| Formula | Space group | System | Functional | Volume [Å³/atom] |
|---|---|---|---|---|
| Rb2Na4Ag2S3O | #6 | - | HSE | 27.2 |
| Y3As2Bi | P-3m1 | +1.6% biaxial strain in the (0001) plane | HSE | 27.1 |